Simulation summary

| Compound | Case | Method | Remark | Result |
|---|---|---|---|---|
| HfO2 in the tetragonal P42/nmc phase with 12.5% gallium and 12.5% niobium substitution on the cation sublattice | zero pressure, one Hf24Ga4Nb4O64 SQS | r²SCAN+rVV10 | the tetragonal cell is distorted, and is tetragonal only on average | effective coordination number of Ga 4.5; mean bond length of Ga 1.910 Å; effective coordination number of Hf 6.3; mean bond length of Hf 2.112 Å; effective coordination number of Nb 5.3; mean bond length of Nb 1.977 Å |
| wz-GaN:Mg,Ge with 8.33% Mg and 8.33% Ge as percentages of all cation sites | zero pressure, one Ga40Mg4Ge4N48 SQS | r²SCAN+rVV10 | - | effective coordination number of Ga 3.9; mean bond length of Ga 1.942 Å; effective coordination number of Mg 4.0; mean bond length of Mg 2.034 Å; effective coordination number of Ge 4.0; mean bond length of Ge 1.883 Å |
| wurtzite GaN with Zn on 4.17% of the cation sites and Hf on 4.17% of the cation sites | stress-free, one quasi-random Ga44Zn2Hf2N48 cell | r²SCAN+rVV10 | - | effective coordination number of Ga 4.0; mean bond length of Ga 1.946 Å; effective coordination number of Zn 4.0; mean bond length of Zn 2.024 Å; effective coordination number of Hf 4.0; mean bond length of Hf 2.036 Å |
| GaN:Y (16.7 cat%), layered hexagonal structure with the layers fixed flat | in-plane cell vectors of the wurtzite phase's (0001) plane scaled by +2% biaxial strain, one special quasi-random Ga40Y8N48 cell | r²SCAN+rVV10 | - | effective coordination number of Ga 3.2; mean bond length of Ga 1.908 Å; effective coordination number of Y 4.4; mean bond length of Y 2.215 Å; effective coordination number of N 3.1; mean bond length of N 1.928 Å |
| cation-codoped polar orthorhombic Hf0.5Zr0.5O2 containing Ga (3.12% of cation sites) and Ta (3.12% of cation sites) | zero pressure, one Hf15Zr15GaTaO64 SQS | r²SCAN+rVV10 | - | effective coordination number of Ga 5.5; mean bond length of Ga 2.023 Å; effective coordination number of Hf 6.7; mean bond length of Hf 2.129 Å; effective coordination number of Zr 6.7; mean bond length of Zr 2.142 Å |
| zinc blende GaN with Zn on 12.5% of the cation sites and Ti on 12.5% of the cation sites | stress-free, one quasi-random Ga36Zn6Ti6N48 cell | r²SCAN+rVV10 | - | effective coordination number of Ga 4.0; mean bond length of Ga 1.945 Å; effective coordination number of Ti 4.0; mean bond length of Ti 1.921 Å; effective coordination number of Zn 4.0; mean bond length of Zn 2.020 Å |
| zb-GaN:Zn,Si with Zn on 25% and Si on 25% of cation sites | zero pressure, one Ga24Zn12Si12N48 SQS | r²SCAN+rVV10 | - | effective coordination number of Ga 3.9; mean bond length of Ga 1.934 Å; effective coordination number of Si 3.9; mean bond length of Si 1.765 Å; effective coordination number of Zn 3.9; mean bond length of Zn 1.999 Å |
| GaN (wurtzite), Y content 33.3% of cation sites | (0001) film, -2% biaxial strain, one Ga32Y16N48 SQS | r²SCAN+rVV10 | - | effective coordination number of Ga 4.0; mean bond length of Ga 1.960 Å; effective coordination number of Y 4.0; mean bond length of Y 2.218 Å; effective coordination number of N 3.6; mean bond length of N 2.007 Å |
| rock salt GaN with Lu on 50% of the cation sites | stress-free, one quasi-random Ga24Lu24N48 cell | r²SCAN+rVV10 | - | effective coordination number of Ga 4.9; mean bond length of Ga 2.126 Å; effective coordination number of Lu 5.8; mean bond length of Lu 2.305 Å; effective coordination number of N 5.2; mean bond length of N 2.207 Å |
| layered hexagonal (held flat) GaN with Mg on 12.5% of the cation sites and Hf on 12.5% of the cation sites | stress-free, one quasi-random Ga36Mg6Hf6N48 cell | r²SCAN+rVV10 | - | effective coordination number of Ga 3.8; mean bond length of Ga 1.969 Å; effective coordination number of Hf 4.5; mean bond length of Hf 2.084 Å; effective coordination number of Mg 4.3; mean bond length of Mg 2.101 Å |
| Ga/Nb-codoped Hf0.5Zr0.5O2 in the antipolar Pbca phase, 12.5 cation% Ga and 12.5 cation% Nb | zero pressure, one Hf12Zr12Ga4Nb4O64 SQS | r²SCAN+rVV10 | - | effective coordination number of Ga 5.6; mean bond length of Ga 2.035 Å; effective coordination number of Hf 6.8; mean bond length of Hf 2.129 Å; effective coordination number of Zr 6.8; mean bond length of Zr 2.139 Å |
| zb-GaN:Mg,Nb with Mg on 16.7% and Nb on 8.33% of cation sites | zero pressure, one Ga36Mg8Nb4N48 SQS | r²SCAN+rVV10 | - | effective coordination number of Ga 3.9; mean bond length of Ga 1.948 Å; effective coordination number of Nb 3.9; mean bond length of Nb 1.947 Å; effective coordination number of Mg 3.9; mean bond length of Mg 2.046 Å |